Computed values

r2SCAN+rVV10 gives a CoSi(100)/In2O3(100) stack (remark: this method failed a lab check: work of separation) a work of separation W_sep of 1.69 J/m^2.
r2SCAN+rVV10 predicts that a hexagonal BN(0001)/SiC2N4(111) stack has a work of separation W_sep of 0.24 J/m^2.
r2SCAN+rVV10 gives an Ag(111)/CaAl4O7(11-1) stack (remark: this method failed a lab check: work of separation) a work of separation W_sep of 0.63 J/m^2.
r2SCAN+rVV10 predicts that a CoSb3(110)/PbSe(110) stack has a work of separation W_sep of 0.60 J/m^2.